Compound & Space group & System & Functional & Remark & Result \\
\hline
silicon monovacancy near the interface of HfSiO$_4$ with the (001) face of silicon & - & 0.4 Å into the Si from interface 1, the upper (001) face of Si against HfSiO4, at a site bonded to 2 O + 2 Si & r²SCAN & one site in one model; includes a wider rearrangement of the stack; not converged with the cell's size; the same calculation in HSE06 missed its lab check & spacing of the (q/q−1) and (q+1/q) charge transition levels, U_eff = ε(q/q−1) − ε(q+1/q), at q = -1 -0.51 eV \\
substrate-free ZrO$_2$ film with a thickness of 8 cation layers, cut parallel to the (011) plane of the polar Pca21 crystal & - & polar axis c, with 3 × (O replaced by NH) on each face per 38 Å² cell & one-shot HSE06 on r²SCAN+rVV10 orbitals and geometries & not checked against measurements; includes the effect of the field from its faces' net charge; the bare film is only metastable & E$_{sub}$ per O replaced by NH (referenced to the clean slab, NH$_3$ consumed, H$_2$O formed, negative if favored) 0.940 eV \\
interstitial H defect in the near-interface region of a SiO$_2$/4H-SiC(1$\bar{1}$00) stack & - & 1.8 Å into the amorphous SiO2 from interface 2, bonded to 1 O at charge +1, bonded to 1 O at charge -1 & HSE06 & one site in one model; involves a charge that breaks a bond of the interface's own; the H stays a proton, with its electrons on the stack's own atoms & net magnetic moment (spin only) in charge state 0 1 μ_B; shortest interatomic distance from the H atom to a bonded neighbour, O, charge state 0 0.969 Å; net atomic charge on the H atom from IAO population analysis, charge state 0 0.39 e; largest Hirshfeld atomic magnetic moment, on C, in charge state 0 0.58 μ_B \\
Si(100)-(2×1) with the dangling bond of every dimer atom saturated by one H & - & O atom (bonded to 2 Si of the surface) of reacted MoOCl4 (split into Cl4Mo (on H) and O (on Si)), coverage 0.85 per nm² & r²SCAN ΔSCF on r²SCAN+rVV10 geometries & not checked against measurements; other products may be lower & O 1s XPS chemical shift referenced to the O atom bonded to Mo in the free MoOCl$_4$ molecule -3.06 eV; initial-state term of ΔE$_B$(O 1s) relative to O attached to Mo in MoOCl$_4$ gas -2.39 eV; final-state term of ΔBE(O 1s) vs. gas-phase MoOCl$_4$ (reference O bonded to Mo) -0.67 eV \\
single Ag adatom at a square-microfacet (A-type) step on the Pt(111) surface & - & - & PBEsol & - & step-foot site energy referenced to the terrace -0.708 eV \\
TiN & Fm$\bar{3}$m & cleavage along a (100) plane doped with C at N sites, 2.79 C per nm² or 1 per 4 primitive cells of the plane, neutral cell, cut between atomic planes 2.12 Å apart, with Ti and N outermost on both sides & r²SCAN & - & rigid-body separation energy E$_{sep}$ at a crack opening of 0.25 Å 0.487 J m⁻²; rigid-body separation energy E$_{sep}$ at a crack opening of 0.38 Å 0.900 J m⁻²; rigid-body separation energy E$_{sep}$ at a crack opening of 0.45 Å 1.128 J m⁻²; rigid-body separation energy E$_{sep}$ at a crack opening of 0.65 Å 1.740 J m⁻²; rigid-body separation energy E$_{sep}$ at a crack opening of 0.9 Å 2.357 J m⁻²; rigid-body separation energy E$_{sep}$ at a crack opening of 1.4 Å 3.067 J m⁻² \\
alpha-quartz SiO2 & P3221 & Hf on Si's site next to interstitial O, charge +2, spin 1, about C1 symmetry & DD-PBE0 on HSE06 geometries & - & summed spin population Σρ(Hf) 0.00 electrons; summed spin population Σρ(O) 1.98 electrons; summed spin population Σρ(Si) 0.02 electrons \\
F on O's site in amorphous In-Ga-Zn oxide (In:Ga:Zn = 1:3:2) & - & at an O site originally bonded to Ga at 1.86 Å, Ga at 1.87 Å, Ga at 2.19 Å, In at 2.30 Å & HSE06 (relaxed in HSE06) & a learned potential made the glass; not checked against measurements; one site in one model & Fermi level, counted upwards from the conduction band minimum, at which the ion takes two electrons and parts into a neutral O vacancy and a distant ion (charge +1) 0.07 eV \\
layered hexagonal (held flat) Al0.67Sc0.33N with C on 2.08% of the anion sites and O on 2.08% of the anion sites & - & stress-free, one quasi-random Al32Sc16CN46O cell & r²SCAN+rVV10 & - & mean Bader net atomic charge on aluminum 2.51 e; mean Bader net atomic charge on scandium 1.88 e; mean Bader net atomic charge on nitrogen -2.30 e; mean Bader net atomic charge on oxygen -1.62 e; mean Bader net atomic charge on carbon -2.77 e \\
crystalline BAs (F-43m) containing 3.12 Te_As impurities per hundred As sites (1.1×10²¹ cm⁻³) & - & periodic array of neutral dopants, at the undoped r2SCAN lattice, no spin-orbit coupling & LAK on r²SCAN geometries & not checked against measurements & Fermi energy referenced to the CBM (RBA, dopant-free host, same electron density) 0.292 eV; rigid-band DOS at E$_F$ of the host at the same n-type carrier concentration 6.6e+21 per eV per cm³ \\
crystalline GaAs (F-43m) containing 6.25 Sc_Ga impurities per hundred Ga sites (1.4×10²¹ cm⁻³) & - & periodic array of neutral dopants, at the undoped r2SCAN lattice & r²SCAN & not checked against measurements & computed bandgap shift caused solely by the dopants' lattice strain -0.136 eV \\
Si$_3$H$_8$/Si-terminated NbSi$_2$(10$\bar{1}$2) with an F precoverage of 16.3 nm⁻² & - & 1.53 nm² cell & rev-vdW-DF2 & the surface itself rearranges; the layer rearranges into a lower form than its reference; it may split as it lands; the layer has a lower arrangement that the search missed; may include a further rebuilding of the surface & adsorbate net charge from Bader charge analysis 0.15 e; ΔWF on adsorption -0.97 eV; highest-frequency harmonic mode of the adsorbate 2212 cm-1 \\
hydroxylated monoclinic HfO2(-111), with 2.3 terminal OH and 2.3 bridging OH per nm² & - & C atom (bonded to O and Co; C-O 1.16 Å, C-Co 1.73 Å) of intact adsorbed Co(CO)3(NO), coverage 0.76 per nm² & r²SCAN ΔSCF on r²SCAN+rVV10 geometries & not checked against measurements; a bond of the surface opens & ΔE$_{IS}$(C 1s) relative to C bonded to O and Co in gaseous Co(CO)$_3$(NO) -0.11 eV \\
clean GaP(110) & - & reaction Be (adatom) + Ga (top layer) → Be (top layer) + Ga (adatom) (an adatom's exchange into the top layer), 1.25 nm² cell & ωB97M-V//r²SCAN+rVV10 & not checked against measurements & E$_{rxn}$ -1.31 eV \\
amorphous SiOₓ with x = 1.5 (modelled as Si44O66) & - & one N2 molecule, at one cell's bottleneck, in a ring of 8 Si and 6 O atoms, centred 2.07 Å from the nearest atom of the undisturbed glass, closest contact N to O 2.44 Å & r²SCAN on r²SCAN+rVV10 geometries & not checked against measurements; the glass is a bond-switching model; the top is approximate, as no saddle converged & E$_a$ for permeation (highest transition state on the easiest route through the glass vs. the free gas) 1.61 eV; percolation barrier for diffusion through the glass, measured from the deepest site 1.66 eV \\
amorphous In-Ga-Zn oxide (In:Ga:Zn = 1:1:4) & - & O atom (bonded to 4 Zn; to 3 Zn without the defect; 3.49 Å from the defect) at interstitial H (charge -1; as a hydroxyl; nearest metals Zn at 2.5 Å, Zn at 2.7 Å, Zn at 2.8 Å, Zn at 2.8 Å and Ga at 3.0 Å) & r²SCAN & not checked against measurements; a learned potential made the glass; metals trap two of the electrons, and in HSE06 such forms are almost never as stable as charge +1; without the cell's charged background, about 0.2 eV higher per unit of positive charge; with the core hole its sign may differ & O 1s binding energy shift in the initial-state approximation, relative to the O mean in the pristine film -0.46 eV; change in the atom's initial-state O 1s binding energy on introducing the defect 0.16 eV \\
gaseous Rh(CO)(PF3) & - & name: carbonyl(trifluorophosphine)rhodium & binary-encounter-Bethe (BEB) theory on G0W0 levels//ωB97X-D3(BJ) & not checked against measurements & electron-impact total ionization cross section (TICS) at 70 eV 15.6 Å²; electron-impact total ionization cross section (TICS) at 100 eV 15.9 Å²; electron-impact total ionization cross section (TICS) at 200 eV 13.7 Å²; electron-impact total ionization cross section (TICS) at 500 eV 8.61 Å²; electron-impact total ionization cross section (TICS) at 1000 eV 5.38 Å² \\
amorphous Ga-Zn mixed oxide with a molar Ga-to-Zn ratio of 5:1 & - & O atom (neighbours Ga at 1.86 Å (which has 4 O), Ga at 1.86 Å (4 O), Ga at 1.95 Å (5 O)), defect-free, quenched sample 4, rearranged to a lower form, 1 eV broadening, energy scale calibrated to ZnO's measured peak & r²SCAN with half a core hole & not checked against measurements; a learned potential made the glass & O K-edge absorption cross section at the 1st of 4 peaks 0.96 Mb; peak absorption cross section at the oxygen K edge (2nd peak out of 4) 1.11 Mb; photoabsorption cross-section σ at the 3rd of 4 O K-edge peaks 1.08 Mb; maximum cross-section of the 4th of 4 peaks in the O K-edge absorption spectrum 0.51 Mb \\
Ge-Ge bond oxidation by HO$_2$⁻ in water (Ge cluster model GeH$_2$(GeH$_3$)-GeH$_3$) & - & no further explicit waters, etchant at 1 mol/L, one-step oxidation & ωB97M-V/C-PCM//B3LYP-D4 & this method missed its lab check; with so few waters the barrier may be far off; ωB97M-V's barriers for Ge and SiGe are far above those from measured etch rates & largest free energy barrier at 25 °C measured from the reactants or any preceding minimum 55.2 kJ mol⁻¹; log10(k$_{Eyring}$/s⁻¹) per bond at 25 °C with 1 mol/L etchant 3.1 \\
InN (hexagonal, P63mc) with 6.25% O occupancy on the N site (2.0×10²¹ cm⁻³) & - & periodic array of neutral dopants, at the undoped r2SCAN lattice, no spin-orbit coupling & TASK on r²SCAN geometries & not checked against measurements & height of the Fermi level above the conduction band bottom in the undoped crystal with the same free-electron density and a uniform neutralising background 2.095 eV \\
cubic Y2O3 & Ia-3 & Cu on Y's site, charge +1, spin 1/2, on the Y site with 6 O at a mean 2.28 Å, about C1 symmetry, nucleus: Cu with 4 O at 1.86 to 1.91 Å, part of the defect, 3.23 Å from the atom with the most spin & DD-PBE0 on HSE06 geometries & transition-metal guests' couplings missed their lab check & ⁶³Cu isotropic hyperfine constant -4.31 MHz; dipolar ⁶³Cu hyperfine coupling A$_{dip}$ (A∥ = A$_{iso}$ + 2A_dip) 3.34 MHz \\
dissociation of adsorbed Si$_2$H$_6$ to adsorbed SiH$_3$SiH$_2$ and H on Mo(110) with 2.3 preadsorbed acetylacetonate ligands per nm² & - & 1.75 nm² cell, acac: acetylacetonate & rev-vdW-DF2 & this method missed its lab check on clean surfaces' barriers; the layer has a lower arrangement that the search missed; further bonds break past the saddle & transition-state energy relative to the gas-phase reactant -1.62 eV \\
AlN(10$\bar{1}$0), otherwise clean & - & reaction Zn(C2H5)2(g) + NH2* → NH(ZnC2H5)* + C2H6(g) (exchange with a surface group; the two bonds swap partners) at a surface Al atom, a neighbouring N bears H, 1.23 nm² cell & HSE06-D3(BJ)//r²SCAN+rVV10 & not checked against measurements; a barrierless path may exist; a higher saddle may lie on the way; a lower path may exist; the saddle covers only a later part of the step; the saddle covers only part of the step & transition-state energy relative to the adsorbed products 0.38 eV \\
HfZrO4 & Pc & Sc on Hf's site next to a vacancy of O, polar orthorhombic phase, Hf and Zr in alternate (001) planes, charge +2, spin 1/2, on the O site with 2 Hf and 1 Zr at a mean 2.11 Å, about C1 symmetry, nucleus: Zr with 7 O at 2.09 to 2.22 Å, 2.17 Å from the atom with the most spin & r²SCAN on HSE06 geometries & the isotropic part is numerically unsure by about 3 MHz; the isotropic part lacks core polarization; in a test radical the isotropic part was over 25% off the all-electron value & a$_{iso}$(⁹¹Zr) 11.1 MHz \\